Q: What does HSE06 give for a Lu-for-La substitution (LuLa) (8-fold site) in LaTaN2O [Pmc21, no. 26] (1 in 8)?
A: The calculated largest energy gap near the Fermi level is 2.068 eV and the calculated E_gap (HOMO-LUMO) is 2.068 eV.
When undoped LaTaN2O (perovskite) is measured, the optical gap is 2.0 eV (powder, from absorption onset wavelength, diffuse reflectance).

Q: What does PBEsol give for Cs2Li2ZrSe4 [C222, no. 21]?
A: The calculated largest energy gap near the Fermi level is 2.414 eV and the calculated E_gap (HOMO-LUMO) is 2.414 eV.